We ran r²SCAN+rVV10 on Ba2PtBi5 [I4mm] and found that its intraband plasma frequency is 3.66 eV, its root mean square (RMS) electron velocity on the Fermi surface is 6.72 ×10⁵ m/s, its resistivity–mean free path product (ρλ) is 26.5 ×10⁻¹⁶ Ω m², its minimum plasma energy ħω_p is 3.02 eV, its ω$_p$,max is 3.94 eV and its product of resistivity and electron mean free path along the most favourable axis is 23.5 ×10⁻¹⁶ Ω m².
We ran r²SCAN on PrV$_2$Al$_{20}$ [No. 227] and found that its intraband plasma frequency is 2.74 eV, its root mean square (RMS) electron velocity on the Fermi surface is 3.84 ×10⁵ m/s and its resistivity–mean free path product (ρλ) is 27.5 ×10⁻¹⁶ Ω m².
When h-ZrRuP [No. 189] is calculated with r²SCAN, the intraband plasma frequency is 2.91 eV, the root mean square (RMS) electron velocity on the Fermi surface is 2.42 ×10⁵ m/s, the resistivity–mean free path product (ρλ) is 15.7 ×10⁻¹⁶ Ω m², the minimum plasma energy ħω_p is 1.95 eV, the ω$_p$,max is 4.22 eV and the product of resistivity and electron mean free path along the most favourable axis is 7.65 ×10⁻¹⁶ Ω m².
When Bi$_3$Sb$_2$ [No. 8] is calculated with r²SCAN+rVV10, the intraband plasma frequency is 0.73 eV, the root mean square (RMS) electron velocity on the Fermi surface is 4.36 ×10⁵ m/s, the resistivity–mean free path product (ρλ) is 439 ×10⁻¹⁶ Ω m², the minimum plasma energy ħω_p is 0.67 eV, the ω$_p$,max is 0.81 eV and the product of resistivity and electron mean free path along the most favourable axis is 349 ×10⁻¹⁶ Ω m².
When CrNi$_2$ [No. 63] is calculated with r²SCAN, the intraband plasma frequency is 3.05 eV, the root mean square (RMS) electron velocity on the Fermi surface is 1.83 ×10⁵ m/s, the resistivity–mean free path product (ρλ) is 10.8 ×10⁻¹⁶ Ω m², the minimum plasma energy ħω_p is 2.85 eV, the ω$_p$,max is 3.35 eV and the product of resistivity and electron mean free path along the most favourable axis is 8.58 ×10⁻¹⁶ Ω m².
We ran r²SCAN on Y$_2$Fe$_3$CoSi$_4$ [No. 115] and found that its intraband plasma frequency is 2.95 eV, its root mean square (RMS) electron velocity on the Fermi surface is 3.22 ×10⁵ m/s, its resistivity–mean free path product (ρλ) is 19.6 ×10⁻¹⁶ Ω m², its minimum plasma energy ħω_p is 2.90 eV, its ω$_p$,max is 3.06 eV and its product of resistivity and electron mean free path along the most favourable axis is 18.6 ×10⁻¹⁶ Ω m².
We ran r²SCAN on In$_2$GaSn [No. 225] and found that its intraband plasma frequency is 9.27 eV, its root mean square (RMS) electron velocity on the Fermi surface is 13.2 ×10⁵ m/s and its resistivity–mean free path product (ρλ) is 8.01 ×10⁻¹⁶ Ω m².
We ran r²SCAN+rVV10 on BaAl$_2$Sb$_2$ [No. 166] and found that its intraband plasma frequency is 0.46 eV, its root mean square (RMS) electron velocity on the Fermi surface is 3.08 ×10⁵ m/s, its resistivity–mean free path product (ρλ) is 798 ×10⁻¹⁶ Ω m², its minimum plasma energy ħω_p is 0.44 eV, its ω$_p$,max is 0.50 eV and its product of resistivity and electron mean free path along the most favourable axis is 772 ×10⁻¹⁶ Ω m².
When LaY$_3$Pt$_8$ [No. 156] is calculated with r²SCAN, the intraband plasma frequency is 2.64 eV, the root mean square (RMS) electron velocity on the Fermi surface is 3.28 ×10⁵ m/s, the resistivity–mean free path product (ρλ) is 25.9 ×10⁻¹⁶ Ω m², the minimum plasma energy ħω_p is 2.21 eV, the ω$_p$,max is 3.33 eV and the product of resistivity and electron mean free path along the most favourable axis is 17.0 ×10⁻¹⁶ Ω m².
We ran r²SCAN on Y2Pt3Al [P63/mmc] and found that its intraband plasma frequency is 3.47 eV, its root mean square (RMS) electron velocity on the Fermi surface is 4.21 ×10⁵ m/s, its resistivity–mean free path product (ρλ) is 18.6 ×10⁻¹⁶ Ω m², its minimum plasma energy ħω_p is 2.79 eV, its ω$_p$,max is 4.52 eV and its product of resistivity and electron mean free path along the most favourable axis is 11.5 ×10⁻¹⁶ Ω m².
When Pd6Al [R-3m] is calculated with r²SCAN, the intraband plasma frequency is 4.23 eV, the root mean square (RMS) electron velocity on the Fermi surface is 3.58 ×10⁵ m/s, the resistivity–mean free path product (ρλ) is 12.0 ×10⁻¹⁶ Ω m², the minimum plasma energy ħω_p is 4.07 eV, the ω$_p$,max is 4.54 eV and the product of resistivity and electron mean free path along the most favourable axis is 10.7 ×10⁻¹⁶ Ω m².
We ran r²SCAN on Nb5Rh6Ga [Immm] and found that its intraband plasma frequency is 2.70 eV, its root mean square (RMS) electron velocity on the Fermi surface is 3.11 ×10⁵ m/s, its resistivity–mean free path product (ρλ) is 24.8 ×10⁻¹⁶ Ω m², its minimum plasma energy ħω_p is 2.00 eV, its ω$_p$,max is 3.31 eV and its product of resistivity and electron mean free path along the most favourable axis is 19.0 ×10⁻¹⁶ Ω m².
We ran r²SCAN on RuSbTe [No. 31] and found that its intraband plasma frequency is 2.83 eV, its root mean square (RMS) electron velocity on the Fermi surface is 3.84 ×10⁵ m/s, its resistivity–mean free path product (ρλ) is 24.1 ×10⁻¹⁶ Ω m², its minimum plasma energy ħω_p is 2.49 eV, its ω$_p$,max is 3.13 eV and its product of resistivity and electron mean free path along the most favourable axis is 18.5 ×10⁻¹⁶ Ω m².
We ran r²SCAN on CaRh$_3$ [No. 12] and found that its intraband plasma frequency is 3.04 eV, its root mean square (RMS) electron velocity on the Fermi surface is 2.39 ×10⁵ m/s, its resistivity–mean free path product (ρλ) is 14.9 ×10⁻¹⁶ Ω m², its minimum plasma energy ħω_p is 1.96 eV, its ω$_p$,max is 3.49 eV and its product of resistivity and electron mean free path along the most favourable axis is 11.8 ×10⁻¹⁶ Ω m².
We ran r²SCAN on SrAu5Al2 [Immm] and found that its intraband plasma frequency is 5.53 eV, its root mean square (RMS) electron velocity on the Fermi surface is 8.58 ×10⁵ m/s, its resistivity–mean free path product (ρλ) is 14.2 ×10⁻¹⁶ Ω m², its minimum plasma energy ħω_p is 4.69 eV, its ω$_p$,max is 6.10 eV and its product of resistivity and electron mean free path along the most favourable axis is 11.6 ×10⁻¹⁶ Ω m².
When ScZr$_3$C$_2$Te$_2$ [No. 156] is calculated with r²SCAN, the intraband plasma frequency is 2.93 eV, the root mean square (RMS) electron velocity on the Fermi surface is 4.14 ×10⁵ m/s, the resistivity–mean free path product (ρλ) is 24.9 ×10⁻¹⁶ Ω m², the minimum plasma energy ħω_p is 1.78 eV, the ω$_p$,max is 3.36 eV and the product of resistivity and electron mean free path along the most favourable axis is 19.6 ×10⁻¹⁶ Ω m².